When MgRh2In (space group Fm-3m) is calculated with r2SCAN meta-GGA, the net magnetic moment μ is 0.00 Bohr magnetons per atom. When I4Sr3 (space group P6_3/mmc) is calculated with r2SCAN+rVV10, the net magnetic moment μ is 0.00 Bohr magnetons per atom. When B2CoF2O3 (space group Cm) is calculated with r2SCAN+U+rVV10, the mean atomic volume is 9.7 Å^3/atom. We ran GGA-PBE on BaCs4S3 (space group Cmcm) and found that its mean atomic volume is 54.6 Å^3/atom. We ran r2SCAN meta-GGA on filled skutterudite As12BaOs4 and found that its volumetric mass density is 9.35 g/cm³, its energy above the convex hull of competing phases is 20 meV atom⁻¹, its atomization energy per atom is 4.42 eV per atom and its DOS at the Fermi level is 0.65 per eV per atom. We ran r2SCAN+rVV10 on F3K (space group I4/mcm) and found that its net magnetic moment μ is 0.00 Bohr magnetons per atom. We ran PBE+U on CsI3V (space group P6_3/mmc) and found that its formation energy is -1.05 eV per atom. We ran HSE06 hybrid DFT on CdIn2P3Rb (space group Ama2) and found that its calculated band gap Eg is 0.79 eV. In experiments on LiO3Ta (hexagonal, R3c), the formation enthalpy is -1419.2 kJ/mol (298 K). We ran r2SCAN meta-GGA on paraelectric LiO3Ta and found that its formation energy is -2.93 eV per atom. We ran r2SCAN meta-GGA on GdFeSi (space group P4/nmm) (wavelength: 633, thickness: 10) and found that its minimum plasma energy over polarizations is 2.34 eV, its spectral reflectance at 633 nm is 48 %, its localized surface plasmon resonance quality factor −ε1/ε2 at 633 nm is 0.00, its perceptual lightness L* is 73, its a* value is 1 and its CIE b* is 3. When F4Li2Ni (space group Imma) is calculated with r2SCAN meta-GGA, the mean atomic volume is 10.1 Å^3/atom. When InIr2Y (space group Fm-3m) is calculated with r2SCAN meta-GGA, the net magnetic moment μ is 0.00 Bohr magnetons per atom.